Computed values

r2SCAN run on RhAgLi2F8 in Cmmm, #65 finished: V/N = 11.9 A^3/atom
r2SCAN run on SnSc2Se in Pmmn, #59 finished: mean imaginary part of the interband dielectric function from 800 to 2500 nm = 22
r2SCAN run on Cd2Fr2O3 in C2/m, #12 finished: electron effective mass mn* (density of states) = 0.25 m_e, effective conduction band density of states (300 K) = 3.1e+18 per cm³, spacing of the two lowest CBs = 2.53 eV, effective mass of holes = 2.1 m_e, mh* (DOS) = 2.9 m_e, effective density of states at the valence band edge at room temperature = 1.3e+20 per cm³
r2SCAN+U run on MnTl2GeF6 in Fm-3m, #225 finished: E_hull = 139 meV/atom, crystallographic density Dx = 6.63 g/cm^3, ΔEf with SOC = -2.225 eV atom⁻¹
r2SCAN run on Ru2ZnSi in Fm-3m finished: position of the reflectivity dip = 580 nm, minimum reflectance of the dip = 25 %
r2SCAN run on Cs3PoF8 in I-42m, #121 finished: paramagnetic Curie–Weiss temperature = 267 K
r2SCAN run on Na2BaP2O7 in R32 finished: hole effective mass in the ab plane = 7.8 m_e, c-axis hole effective mass = 23 m_e
r2SCAN+rVV10 run on C4H8ClLiO2 in P212121 finished: occupation n_1s per H atom = 0.7, DOS-weighted average of E − E_VBM over occupied H 1s states = -4.95 eV, occupation n_2p per C atom = 2.7, DOS-weighted average of E − E_VBM over occupied C 2p states = -5.12 eV, occupation n_2p per O atom = 4.5, DOS-weighted average of E − E_VBM over occupied O 2p states = -3.90 eV
r2SCAN run on SnFe4V in F-43m, #216 finished: occupation n_3d per V atom = 3.9, occupied V 3d band center relative to the Fermi level = -2.02 eV, occupation n_3d per Fe atom = 6.7, occupied Fe 3d band center relative to the Fermi level = -2.76 eV, occupation n_5s per Sn atom = 1.4, occupied Sn 5s band center relative to the Fermi level = -8.63 eV
r2SCAN run on Pt2Pd2Sr2P3 in I-4m2, #119 finished: Sr 4d contribution to N(EF) in states per eV per Sr atom = 0.19, Pd 4d contribution to N(EF) in states per eV per Pd atom = 0.31, Pt 5d contribution to N(EF) in states per eV per Pt atom = 0.31, P 3p contribution to N(EF) in states per eV per P atom = 0.36
r2SCAN run on Ru4CoZr5 in P4/mmm, #123 finished: mean imaginary part of the interband dielectric function from 800 to 2500 nm = 28
r2SCAN run on GaCaBaF7 in P2/c, #13 finished: energy separation between the two highest valence bands = 0.00 eV
HSE06 run on CsBr2F in P4/mmm finished: calculated energy band gap = 3.08 eV
r2SCAN run on W2Nb5Ta in I4/mmm, #139 finished: ωp = 7.54 eV, rms Fermi velocity ⟨v_F²⟩^(1/2) = 5.95 ×10⁵ m/s, ρ·λ = 5.63 ×10⁻¹⁶ Ω m², lowest Drude plasma frequency = 6.88 eV, ωp,max = 7.85 eV, ρ × λ (best axis) = 5.12 ×10⁻¹⁶ Ω m²
r2SCAN+U run on Ba3Ni6V2O8(AsO4)4 in P1 finished: E_hull = 0.0 meV/atom, crystallographic density Dx = 5.14 g/cm^3
r2SCAN run on MgSrF4 in I41/a, #88 finished: occupation n_2p per F atom = 5.8, DOS-weighted average of E − E_VBM over occupied F 2p states = -0.97 eV
r2SCAN+rVV10 run on NpAlBa2Te5 in Cmc21, #36 finished: magnetic moment per atom = 0.00 μB per atom
HSE06 run on Zn2Ag2TeO6 in C2/m, #12 finished: calculated Eg^dir = 2.27 eV, calculated band gap in the presence of spin-orbit coupling = 2.12 eV, calculated smallest direct gap including spin–orbit coupling (SOC) = 2.26 eV
r2SCAN run on BeMo4B3 in Pmm2, #25 finished: occupation n_4d per Mo atom = 5.1, occupied Mo 4d band center relative to the Fermi level = -3.52 eV, occupation n_2p per B atom = 2.4, occupied B 2p band center relative to the Fermi level = -5.00 eV
r2SCAN+rVV10 run on SnAgLaTe3 in P21/m, #11 finished: electron effective mass at 10° from [10−1] = 1.4 m_e, conduction-band effective mass normal to that direction = 0.52 m_e
r2SCAN+rVV10 run on triclinic MoO3·H2O finished: electron effective mass along a direction 2° from [100] = 2.8 m_e, electron effective mass at 9° from [1−1−1] = 17 m_e, electron effective mass at 2° from [01−1] = 24 m_e
r2SCAN+rVV10 run on Cs2S3 in Cmc21, #36 finished: me*[100] = 0.37 m_e, me* along c = 0.70 m_e, electron effective mass along the b axis = 3.0 m_e
r2SCAN+U+rVV10 run on Mn2MgI6 in C2/m, #12 finished: Mn spin moment magnitude (with SOC) = 4.63 μ_B
r2SCAN run on Au8CuSi2 in Immm, #71 finished: L* = 86, colour parameter a* = 0.00, b* value = 5, C* (CIELAB color) = 5